First-principles data

Task: estimate the r²SCAN+rVV10 result for MgAl5 (P6/mmm).
Answer: average volume per atom 18 A^3/atom